r2SCAN predicts that CoPt2 in I4/mmm has a reflectance (450 nm) of 65 %, a reflectance (550 nm) of 69 %, a reflectance (633 nm) of 72 % and a reflectance (650 nm) of 72 %. r²SCAN+rVV10 predicts that BaCa3Pt in Pmn21 has a reflectance (450 nm) of 51 %, a reflectance (550 nm) of 60 %, a reflectance (633 nm) of 64 % and a reflectance (650 nm) of 65 %. r2SCAN gives Sc3Ir4Sn in R-3m a reflectance (450 nm) of 39 %, a reflectance (550 nm) of 47 %, a reflectance (633 nm) of 49 % and a reflectance (650 nm) of 51 %. r²SCAN+rVV10 gives Y4GeBi2Se in P2/m a reflectance (450 nm) of 35 %, a reflectance (550 nm) of 35 %, a reflectance (633 nm) of 38 % and a reflectance (650 nm) of 39 %. r2SCAN gives Ir5Zn2GeB2 in P4/mbm a reflectance (450 nm) of 46 %, a reflectance (550 nm) of 48 %, a reflectance (633 nm) of 48 % and a reflectance (650 nm) of 48 %. r2SCAN gives Y6InP2Se3 in C2/m a reflectance (450 nm) of 28 %, a reflectance (550 nm) of 27 %, a reflectance (633 nm) of 32 % and a reflectance (650 nm) of 34 %. r2SCAN gives Y8CP3Se3 in R-3m a reflectance (450 nm) of 28 %, a reflectance (550 nm) of 23 %, a reflectance (633 nm) of 19 % and a reflectance (650 nm) of 19 %. r2SCAN gives Mg4Pt5Al in P4/mmm a reflectance (450 nm) of 58 %, a reflectance (550 nm) of 58 %, a reflectance (633 nm) of 63 % and a reflectance (650 nm) of 63 %. r2SCAN predicts that Pd4Cu3Te in Fmmm has a reflectance (450 nm) of 51 %, a reflectance (550 nm) of 60 %, a reflectance (633 nm) of 62 % and a reflectance (650 nm) of 63 %. r2SCAN gives ordered Pt2Sn0.5Si0.5 in R-3m a reflectance (450 nm) of 55 %, a reflectance (550 nm) of 59 %, a reflectance (633 nm) of 64 % and a reflectance (650 nm) of 65 %. r2SCAN predicts that Ti3Nb3Al2 in Pmmm has a reflectance (450 nm) of 54 %, a reflectance (550 nm) of 60 %, a reflectance (633 nm) of 60 % and a reflectance (650 nm) of 60 %. r2SCAN gives Pt5Zn2Ga in Pbam a reflectance (450 nm) of 60 %, a reflectance (550 nm) of 66 %, a reflectance (633 nm) of 70 % and a reflectance (650 nm) of 70 %. r²SCAN+rVV10 predicts that Sr2ZnP in Amm2 has a reflectance (450 nm) of 34 %, a reflectance (550 nm) of 41 %, a reflectance (633 nm) of 34 % and a reflectance (650 nm) of 33 %. r²SCAN+rVV10 predicts that Ba2La2Bi2P in I4/mmm has a reflectance (450 nm) of 36 %, a reflectance (550 nm) of 39 %, a reflectance (633 nm) of 36 % and a reflectance (650 nm) of 35 %. r2SCAN gives BaAg2Zn4 in I4/mmm a reflectance (450 nm) of 66 %, a reflectance (550 nm) of 60 %, a reflectance (633 nm) of 59 % and a reflectance (650 nm) of 60 %. r2SCAN gives Zn2GaAl4 in R-3m a reflectance (450 nm) of 89 %, a reflectance (550 nm) of 89 %, a reflectance (633 nm) of 86 % and a reflectance (650 nm) of 85 %. r2SCAN gives YPt2Al5 in Immm a reflectance (450 nm) of 62 %, a reflectance (550 nm) of 60 %, a reflectance (633 nm) of 57 % and a reflectance (650 nm) of 58 %. r2SCAN gives BaAuSn4 in Cmcm a reflectance (450 nm) of 65 %, a reflectance (550 nm) of 65 %, a reflectance (633 nm) of 63 % and a reflectance (650 nm) of 62 %. r2SCAN gives Sc8PTe3Se3 in R-3m a reflectance (450 nm) of 25 %, a reflectance (550 nm) of 31 %, a reflectance (633 nm) of 46 % and a reflectance (650 nm) of 48 %. r2SCAN gives ZrPS in P4/nmm a reflectance (450 nm) of 38 %, a reflectance (550 nm) of 40 %, a reflectance (633 nm) of 43 % and a reflectance (650 nm) of 44 %. r2SCAN predicts that MgZr2Zn2 in P4/mbm has a reflectance (450 nm) of 50 %, a reflectance (550 nm) of 56 %, a reflectance (633 nm) of 60 % and a reflectance (650 nm) of 60 %. r2SCAN gives Ba2ZnRuO6 in Fm-3m a reflectance (450 nm) of 26 %, a reflectance (550 nm) of 24 %, a reflectance (633 nm) of 34 % and a reflectance (650 nm) of 34 %. r2SCAN gives CrPt8 in I4/mmm a reflectance (450 nm) of 65 %, a reflectance (550 nm) of 70 %, a reflectance (633 nm) of 72 % and a reflectance (650 nm) of 73 %. r2SCAN predicts that Sc4AsP2Se in P2/m has a reflectance (450 nm) of 38 %, a reflectance (550 nm) of 36 %, a reflectance (633 nm) of 34 % and a reflectance (650 nm) of 34 %.